{"compound": "non-crystalline SiO₂ with 4.1 surface OH groups per square nanometer", "system": "reaction C7H5O2* + H* → PhCOOH at a full inhibitor layer of benzoic acid (bound by PhCOOH + OH* → C7H5O2* + H2O; 3.4 per nm²), 1.45 nm² supercell", "method": "r2SCAN+rVV10", "remark": "this method missed its lab check on layers' densities and losses; an unconfirmed saddle; one patch of a glass that a learned potential made; the slab has a lower form", "activation energy [eV]": 0.90, "greatest barrier out of a local minimum on the reaction path [eV]": 0.98}
{"compound": "bare TiN(100)", "system": "reaction [C4H7O2]* + Ru(EtCp)2 → EtCp* + [C4H7O2]Ru(EtCp)* (Ru(EtCp)2 = bis(ethylcyclopentadienyl)ruthenium) at a full inhibitor layer of butanoic acid (bound by nPrCOOH → C4H7O2* + ½ H2; 5.6 per nm²), 1.78 nm² cell", "method": "optB88-vdW//r2SCAN+rVV10", "remark": "not checked against measurements; from a constrained structure, not a true saddle", "TS energy relative to separated reactants [eV]": 7.35, "activation barrier from the adsorbed state [eV]": 8.15}
{"compound": "clean (101̄0) facet of Ru", "system": "MoO2Cl2 adsorbed on a full inhibitor layer of aniline (bound by aniline → C6H6N* + ½ H2; 3.3 per nm²), less one molecule per cell,, 0.92 nm² supercell", "method": "transition-state theory on rev-vdW-DF2//r2SCAN+rVV10", "remark": "not checked against measurements; its electronic state is in doubt; r2SCAN+rVV10's magnetism here may be an artefact; with estimated vibrations", "Arrhenius activation energy of molecular desorption at 400 °C [eV]": 1.98, "log10 of the molecular desorption rate constant in s⁻¹ at 250 °C": -1.8, "log10 of the molecular desorption rate constant in s⁻¹ at 400 °C": 2.5, "log10 of the molecular desorption rate constant in s⁻¹ at 550 °C": 5.2}
{"compound": "Mo(110)-(2×1)-O (0.5 ML, threefold hollow sites)", "system": "reaction [C4H9S]* + Hf(NMe2)4 → NMe2* + [C4H9S]Hf(NMe2)3 (Hf(NMe2)4 = tetrakis(dimethylamido)hafnium) at a full inhibitor layer of butanethiol (bound by BuSH → C4H9S* + ½ H2; 5.0 per nm²), less one molecule per cell,, 1.82 nm² supercell", "method": "optB88-vdW//r2SCAN+rVV10", "remark": "not checked against measurements; a higher saddle may lie on the way; an inhibitor lifts off the surface, over an unknown barrier; from a constrained structure, not a true saddle; the reference layer relaxed to a lower form", "TS energy relative to separated reactants [eV]": 2.21, "activation barrier from the adsorbed state [eV]": 3.15}
{"compound": "amorphous Si₃N₄ film surface with NH₂ and NH site densities of 4.3 and 4.3 nm⁻², respectively", "system": "HfCl4 adsorbed on a full inhibitor layer of octylphosphonic acid (bound by OctPO3H2 + NH2* → PC8H18O3* + NH3; 4.3 per nm²), less one molecule per cell,, 1.16 nm² supercell", "method": "r2SCAN+rVV10", "remark": "not checked against measurements; one patch of a glass that a learned potential made; the reference layer relaxed to a lower form; the slab has a lower form", "adsorption energy of the intact molecule, negative when bound [eV]": -0.37}
{"compound": "F-terminated amorphous HfO₂ (6.7 F nm⁻²)", "system": "reaction HfCl4 → HfCl3* + Cl* at a full inhibitor layer of aniline (bound by aniline → aniline*; 3.3 per nm²), less one molecule per cell,, 1.19 nm² supercell, gas pressure 10 Pa", "method": "transition-state theory on optB88-vdW//r2SCAN+rVV10", "remark": "not checked against measurements; a lower path may exist; from a constrained structure, not a true saddle; one patch of a glass that a learned potential made; the rate leaves out the wait in a deeper state, so may be far too fast; the slab has a lower form; the top may be a constrained point on the way into the layer; the top of the way in, as none of the reaction's own was located; with estimated vibrations", "log10 of the surface reaction rate constant relative to the adsorbed state, k in s⁻¹, T = 250 °C": 8.1}
{"compound": "amorphous Ta2O5 with 4.7 OH per nm², carrying the product of O-H* + Mo(NMe2)4 → O-Mo(NMe2)3* + HNMe2 (with further changes of bonds)", "system": "H2 adsorbed, 1.27 nm² supercell", "method": "rev-vdW-DF2//r2SCAN+rVV10", "remark": "not checked against measurements; one patch of a glass that a learned potential made; the precursor's own reaction is doubtful; the slab has a lower form", "adsorption energy of the intact molecule, negative when bound [eV]": -0.15}
{"compound": "bare NiSi(010), in the setting Pnma, whose b is the shortest axis", "system": "reaction Hf(NEtMe)4 → HfC9H24N3* + C3H8N* (Hf(NEtMe)4 = tetrakis(ethylmethylamido)hafnium), 2.26 nm² cell, gas at 10 Pa", "method": "transition-state theory on r2SCAN+rVV10", "remark": "this method missed its lab check on sticking probabilities; the slab has a lower form", "log10(net TOF / s⁻¹) at 150 °C, without competing reactions": 4.1, "log10(net TOF / s⁻¹) at 250 °C, without competing reactions": 4.0, "log10(net TOF / s⁻¹) at 350 °C, without competing reactions": 3.9, "log10(net TOF / s⁻¹) at 450 °C, without competing reactions": 3.6}